Compound; Symmetry; System; Method; Remark; Result
SrCaBi2O6; R3, #146; (10-10) plane strained biaxially by -1.5%; r2SCAN; -; atomic volume 15 Å^3/atom
CsGeP; P3m1, #156; -; PBEsol; -; atomic volume 28 Å^3/atom
Rb2MnCl4Br2; I4/mmm, #139; at the lattice parameters of K2MnCl4Br2; BLYP; -; max. atomic spin moment m_s 2.924 μB
Sc3InO; Pm-3m, #221; -; LAK; -; atomic volume 18 Å^3/atom
LaInS2; R-3m; -; PBEsol; without LO-TO splitting; highest optical phonon frequency at Γ 233 cm-1
Ga3Al3B2P8; R3m, #160; -; r2SCAN; -; "lowest zone-centre optic mode frequency (negative when imaginary) 49.43 cm-1; average κ_L at 300 K 20.19 W m⁻¹ K⁻¹; κ_L perpendicular to c at 300 K 23.96 W m⁻¹ K⁻¹; lattice thermal conductivity in the c direction at 300 K 12.65 W m⁻¹ K⁻¹; orientation-averaged phonon thermal conductivity at 300 K for isotopically pure material 20.77 W m⁻¹ K⁻¹"
BaPbTe2; R3m, #160; -; MGGAC; -; theoretical direct band gap 2.162 eV
CoBa2I6; C2/m, #12; -; rVV10; -; atomic volume 39 Å^3/atom
AuAgSn; F-43m; -; N12; without LO-TO splitting; highest optical phonon frequency at Γ 134 cm-1
Ag3C3N3Te2S; Cm, #8; -; PBEsol; doubtful: it relaxed to a cell whose proportions differ from the given one's by over 8%; incompressibility 28 GPa
Mg3SnO; Pm-3m, #221; at the lattice parameters of Mg3GeO; MACE-MPA-0 (machine-learned potential); without LO-TO splitting; highest optical phonon frequency at Γ 410 cm-1
cuprous nitrate; R-3c, #167; -; r2SCAN; -; m_e* 1.38 m0